First-principles data

1. Si2CN4 (Aea2), (100) face, d_slab = 8.3 Å: PBE E_vac − E_CBM 2.75 eV